| compound | symmetry | case | method | remark | formation energy per atom [eV/atom] |
|---|---|---|---|---|---|
| VCuAl | P4/nmm | - | r2SCAN | - | -0.22 |
| MgSnSbAs | Cc | - | MS-B86bl | doubtful: it includes the strain energy of another functional's geometry | -0.22 |
| MgZnC | P4/mmm | 2 + 2 superlattice | PBEsol | - | 0.46 |
| LaYPt4Ga4 | P4/nmm | 2 + 2 superlattice | SevenNet-0 (machine-learned potential) | - | -0.98 |
| Ru6Co4CuNi | P3m1 | 1 + 1 superlattice | r2SCAN | doubtful: it includes the strain energy of another functional's geometry | 0.12 |
| molybdenum diarsenide | No. 12 | - | mBEEF | doubtful: it includes the strain energy of another functional's geometry | -0.28 |
| WPtRhCo | Pma2 | 2 + 2 superlattice | SevenNet-0 (machine-learned potential) | - | -0.25 |
| Rh3Fe | No. 194 | - | r2SCAN | doubtful | -0.08 |
| In2GaAlSb2As2 | No. 8 | 2 + 2 superlattice | PET-OMAD-S (machine-learned potential) | - | -0.17 |
| V4MoWMnFe | No. 6 | 2 + 2 superlattice | r2SCAN | doubtful: the cells may be in different spin or electronic states, so their differences needn't come from the stated change | -0.09 |
| Rh6IrPt | P4/nmm | 2 + 2 superlattice | PBEsol | - | -0.02 |
| LaYIr2As2 | Imm2 | 1 + 1 superlattice | SCAN | doubtful: it includes the strain energy of another functional's geometry | -1.15 |
| Ca2Rh2SiGeN2 | No. 11 | 2 + 2 superlattice | r2SCAN | - | -1.01 |
| Ni2Pd2Au | No. 59 | 2 + 2 superlattice | r2SCAN | doubtful: it includes the strain energy of another functional's geometry | 0.04 |
| Si2Ge2N4SO | No. 8 | 1 + 1 superlattice | SevenNet-l3i5 (machine-learned potential) | - | -0.75 |
| L12 MnNi3 | Pm-3m | - | HSE06 | doubtful: it includes the strain energy of another functional's geometry | -0.21 |